rhombohedral N₃TaZr (space group No. 148) / r2SCAN meta-GGA / magnetization M: 0.00 μB per atom
trigonal HgTe₅ (space group No. 154) / r2SCAN+rVV10 / magnetization M: 0.00 μB per atom
LiPt4InBi3 (space group P-6m2) / r2SCAN meta-GGA / magnetization M: 0.00 μB per atom
cubic CaCu₂H₆K (space group No. 225) / r2SCAN meta-GGA / magnetization M: 0.00 μB per atom
α-Bi₂O₁₁Ti₄ / HSE06 hybrid DFT / magnetization M: 0.00 μB per atom
orthorhombic CrO₄V (space group No. 65) / r2SCAN meta-GGA / magnetization M: 0.50 μB per atom
Er2SnS5 (space group Imm2) / r2SCAN meta-GGA (remark: 4f moments left out) / magnetization M: 0.00 μB per atom
trigonal BaBiMg₃Sb₂Te (space group No. 164) / optB86b-vdW / magnetization M: 0.00 μB per atom